r2SCAN ΔSCF on r2SCAN+rVV10 geometries run on NH2/NH-terminated β-Si3N4(0001) with 6.0 NH2 nm⁻² and 6.0 NH nm⁻², C atom (in a molecule with no bond to the surface; bonded to 3 H and N; one of 8 alike) of intact adsorbed Ti(NMe2)4, at a coverage of 0.67/nm² (remark: not checked against measurements) finished: C 1s BE shift, ref. C bonded to 3 H and N in gaseous Ti(NMe2)4, averaged over 8 such atoms = -0.92 eV, initial-state part of the C 1s shift (relative to C bonded to 3 H and N in gaseous Ti(NMe2)4, a mean over 8 such atoms) = 0.00 eV, final-state (screening) part of the C 1s shift (relative to C bonded to 3 H and N in gaseous Ti(NMe2)4, a mean over 8 such atoms) = -0.92 eV
PBEsol ΔSCF on r2SCAN+rVV10 geometries run on Si(100)(2×1) with 0.5 ML OH and 0.5 ML H paired on each dimer, with OH confined to one side of the row, C atom (in C4H12NSi; bonded to 3 H and C; one of 2 alike) of the adsorbed product of the step O-H* + SiH2(NEt2)2 → O-SiH2(NEt2)* + HNEt2, at a coverage of 0.85/nm² (remark: not checked against measurements; the surface is metastable, as it has a lower form; the product may have lower forms) finished: C 1s core-level shift (CLS) relative to C bonded to 3 H and C in gas-phase SiH2(NEt2)2 = -0.53 eV